KLiBe$_2$P$_2$ (P-3m1, #164) / PET-OMAD-S+D3(BJ) (machine-learned potential) / incompressibility: 56 GPa
Sr$_2$AuAs (R-3m, #166) / PBEsol / incompressibility: 30 GPa
Hf$_2$SiC (P6$_3$/mmc, #194) / HSE06 / incompressibility: 172 GPa
Sb$_2$S$_2$Se (R3m, #160) / MACE-MPA-0+D3(BJ) (machine-learned potential) / incompressibility: 41 GPa